PET-OMAD-S (machine-learned potential) gives Be4SeTe3 (P-4m2) a ΔE_f of -0.44 eV atom⁻¹.
HSE gives TaSi5C6 (P3m1) (remark: doubtful: it includes the strain energy of another functional's geometry) a ΔE_f of -0.14 eV atom⁻¹.
optB86b-vdW predicts that FrOsF6 (francium osmium fluoride) (R-3m) (remark: doubtful: it includes the strain energy of another functional's geometry) has a ΔE_f of -2.19 eV atom⁻¹.
DFT-LDA predicts that LiAg intermetallic (Fd-3m) has a ΔE_f of -0.16 eV atom⁻¹.
GGA-PBEsol predicts that CuGaO2 (copper gallium oxide) (I-42d) has a ΔE_f of -1.20 eV atom⁻¹.
GGA-PBEsol predicts that CuAg4Sn (C2/m) has a ΔE_f of 0.03 eV atom⁻¹.
r²SCAN gives RbTlCuAuI4 (C2) a ΔE_f of -0.79 eV atom⁻¹.
rSCAN predicts that Sr2ZrAlO6 (strontium zirconium aluminum oxide) (Fm-3m) (remark: doubtful: it includes the strain energy of another functional's geometry) has a ΔE_f of -3.27 eV atom⁻¹.
GGA-PBEsol predicts that Ag2HgSnSe4 (I-42m) has a ΔE_f of -0.21 eV atom⁻¹.
HSE predicts that Nb3Ta2Mo2 intermetallic (R-3m) has a ΔE_f of -0.12 eV atom⁻¹.
r²SCAN gives SrC6 (strontium carbide) (R-3m) a ΔE_f of -0.18 eV atom⁻¹.
AM05+SOC gives YRh2B2C (I4/mmm) (remark: doubtful: it includes the strain energy of another functional's geometry) a ΔE_f of -0.60 eV atom⁻¹.
GGA-PBEsol gives Ge5S2Se2Te (R3m) a ΔE_f of -0.22 eV atom⁻¹.
MACE-MPA-0 (machine-learned potential) gives MgIn2HfO6 (magnesium indium hafnium oxide) (R3) a ΔE_f of -2.50 eV atom⁻¹.
r²SCAN gives Hg4CdSe4Te (Imm2) a ΔE_f of -0.32 eV atom⁻¹.
r²SCAN+SOC gives InSn2 (I4/mmm) a ΔE_f of 0.15 eV atom⁻¹.
PET-OMAD-S (machine-learned potential) predicts that chalcopyrite MgSnP2 has a ΔE_f of -0.29 eV atom⁻¹.
MACE-MPA-0+D3(BJ) (machine-learned potential) gives InGa5P6 (P3m1) a ΔE_f of -0.34 eV atom⁻¹.
r²SCAN predicts that TiRuNiAl intermetallic (F-43m) has a ΔE_f of -0.73 eV atom⁻¹.
LDA+SOC gives Mg4STe2Se (Pm) a ΔE_f of -1.06 eV atom⁻¹.
r²SCAN predicts that LaSeF (P63mc) has a ΔE_f of -3.19 eV atom⁻¹.
GGA-PBEsol gives KNa2InCl6 (R-3) a ΔE_f of -1.61 eV atom⁻¹.
revTPSS predicts that MgZrSe2 (magnesium zirconium selenide) (P63/mmc) (remark: doubtful: it includes the strain energy of another functional's geometry) has a ΔE_f of -1.35 eV atom⁻¹.
PET-OMAD-S (machine-learned potential) predicts that Ti3Ir2Ga3 intermetallic (P-62m) has a ΔE_f of -0.68 eV atom⁻¹.